indium gallium oxide (amorphous, 3 In per 1 Ga), In atom (bonded to 6 O; 2.66 Å from the defect) at interstitial H (charge -1; as a hydroxyl; nearest metals Ga at 2.4 Å, In at 2.4 Å, In at 2.5 Å, In at 2.7 Å and In at 3.5 Å) by DFT-r2SCAN (remark: not checked against measurements; a learned potential made the glass; metals trap two of the electrons, and in HSE06 such forms are almost never as stable as charge +1; includes a lasting rearrangement of the glass; without the cell's charged background, about 0.2 eV higher per unit of positive charge; with the core hole its sign may differ) -> initial-state In 1s binding-energy shift (relative to its element's mean in the defect-free film) 0.45 eV, initial-state In 1s binding-energy shift (relative to the same atom without the defect) 0.20 eV
indium gallium oxide (amorphous, 1 In per 2 Ga), In atom (bonded to 6 O; 3.34 Å from the defect) at an O vacancy (charge +2; the missing O was bonded to 1 In and 2 Ga; nearest metals Ga at 2.1 Å, Ga at 2.2 Å, In at 2.9 Å, In at 3.3 Å and Ga at 3.4 Å) by DFT-r2SCAN (remark: not checked against measurements; a learned potential made the glass; without the cell's charged background, about 0.2 eV higher per unit of positive charge; with the core hole its sign may differ) -> initial-state In 1s binding-energy shift (relative to its element's mean in the defect-free film) 0.61 eV, initial-state In 1s binding-energy shift (relative to the same atom without the defect) 0.56 eV